Simulation summary

compound; space group; method; result; measured
Cu₃S₂; #155; r2SCAN; "density 5.598 g/cm³; mean distance to the nearest neighbour 2.312 Å; lattice constant a 5.924 Å; lattice constant c 7.459 Å; mean distance from the Cu site to its 8 nearest neighbours 2.497 Å"; -
Ti2MoZn; Fm-3m; r2SCAN; "density 6.895 g/cm³; mean distance to the nearest neighbour 2.719 Å; lattice constant a 6.280 Å; mean distance from the Mo site to its 12 nearest neighbours 2.859 Å"; -
NbWO₄; #10; rVV10; "density 7.628 g/cm³; mean distance to the nearest neighbour 2.070 Å; lattice constant a 5.029 Å; lattice constant b 3.083 Å; lattice constant c 5.119 Å; β of the conventional cell 110.9 °"; -
indium orthoniobate (InNbO₄); #88; r2SCAN; "density 6.537 g/cm³; mean distance to the nearest neighbour 1.936 Å; lattice constant a 5.056 Å; lattice constant c 10.80 Å; mean distance from the In site to its 8 nearest neighbours 2.285 Å"; -
Co₅Al₄Ge; #123; PBEsol; "density 6.947 g/cm³; mean distance to the nearest neighbour 2.440 Å; lattice constant a 2.833 Å; lattice constant c 14.16 Å; mean distance from the Ge site to its 8 nearest neighbours 2.426 Å"; -
Te; Fmmm; rev-vdW-DF2; "density 6.832 g/cm³; lattice constant b 4.954 Å"; Te (metallic, P3121): density 6.25 g/cm³ (293 K)
Mn₅Sn; #65; PBEsol; "density 8.886 g/cm³; mean distance to the nearest neighbour 2.426 Å; lattice constant a 3.813 Å; lattice constant b 10.14 Å; lattice constant c 3.803 Å; mean distance from the Sn site to its 12 nearest neighbours 2.686 Å"; -
Ga₃B₄Sb₇; #160; r2SCAN; "density 5.832 g/cm³; mean distance to the nearest neighbour 2.371 Å; lattice constant a 3.970 Å; lattice constant c 69.14 Å; mean distance from the Sb site to its 4 nearest neighbours 2.449 Å"; -